{"formula": "4-layer stack of InSe in AbbA BccB CaaC AbbA stacking", "case": "sites labeled bottom to top, uppercase for anions, carriers induced equally by top and bottom gates, Fermi-Dirac occupations at 300 K, frozen geometry, potential in the vacuum above minus that below, each extrapolated to midway between the highest and lowest atoms", "xc": "rev-vdW-DF2", "remark": "the same calculation in r2SCAN+rVV10 missed its lab check", "potential step at an electron density of 3×10¹³ cm⁻² [mV]": -34.9}
{"formula": "parallel vdW bilayer with the lower WSe2 layer on AbA sites and the upper MoSe2 layer on CaC sites", "case": "sites lettered from the bottom, anions in capitals, strained to a common lattice, doped by two symmetric gates, carriers at 300 K, atoms held fixed, steps are vacuum above minus below, each extrapolated to the plane midway between the outermost atoms", "xc": "rev-vdW-DF2 with spin-orbit coupling", "remark": "the same calculation in r2SCAN+rVV10 missed its lab check", "potential step at an electron density of 3×10¹³ cm⁻² [mV]": -74.1}
{"formula": "stack of two WSSe monolayers with opposing dipoles (Se-W-S/S-W-Se) in the AbA BcB arrangement", "case": "sites labeled bottom to top, uppercase for anions, carriers induced equally by top and bottom gates, Fermi-Dirac occupations at 300 K, frozen geometry, potential in the vacuum above minus that below, each extrapolated to midway between the highest and lowest atoms", "xc": "rev-vdW-DF2", "remark": "the same calculation in r2SCAN+rVV10 missed its lab check", "potential step at an electron density of 3×10¹³ cm⁻² [mV]": -25.4}
{"formula": "4-layer stack of H-MoTe2 in AbA BcB AbA BcB stacking", "case": "sites labeled bottom to top, uppercase for anions, carriers induced equally by top and bottom gates, Fermi-Dirac occupations at 300 K, frozen geometry, potential in the vacuum above minus that below, each extrapolated to midway between the highest and lowest atoms", "xc": "rev-vdW-DF2", "remark": "the same calculation in r2SCAN+rVV10 missed its lab check", "potential step at an electron density of 3×10¹³ cm⁻² [mV]": -38.5}
{"formula": "WSe2 (3 ML, layer sequence AbA BcB AbA)", "case": "sites labeled bottom to top, uppercase for anions, carriers induced equally by top and bottom gates, Fermi-Dirac occupations at 300 K, frozen geometry, potential in the vacuum above minus that below, each extrapolated to midway between the highest and lowest atoms", "xc": "rev-vdW-DF2", "remark": "the same calculation in r2SCAN+rVV10 missed its lab check", "potential step at an electron density of 3×10¹³ cm⁻² [mV]": 0.0}
{"formula": "a parallel bilayer of MoS2 in AbA BcB stacking", "case": "sites lettered from the bottom, anions in capitals, doped by two symmetric gates, carriers at 300 K, atoms held fixed, steps are vacuum above minus below, each extrapolated to the plane midway between the outermost atoms", "xc": "rev-vdW-DF2 with spin-orbit coupling", "remark": "the same calculation in r2SCAN+rVV10 missed its lab check", "potential step at an electron density of 3×10¹³ cm⁻² [mV]": -22.4}
{"formula": "an antiparallel bilayer of SnS2 in AbC AcB stacking", "case": "sites lettered from the bottom, anions in capitals, doped by two symmetric gates, carriers at 300 K, atoms held fixed, steps are vacuum above minus below, each extrapolated to the plane midway between the outermost atoms", "xc": "rev-vdW-DF2 with spin-orbit coupling", "remark": "the same calculation in r2SCAN+rVV10 missed its lab check", "potential step at an electron density of 3×10¹³ cm⁻² [mV]": -19.8}
{"formula": "H-stacked WS2-on-MoS2 bilayer in metal-over-metal (AbA CbC) registry", "case": "sites lettered from the bottom, anions in capitals, strained to a common lattice, doped by two symmetric gates, carriers at 300 K, atoms held fixed, steps are vacuum above minus below, each extrapolated to the plane midway between the outermost atoms", "xc": "LDA", "remark": "the same calculation in r2SCAN+rVV10 missed its lab check", "potential step at an electron density of 3×10¹³ cm⁻² [mV]": 139.2}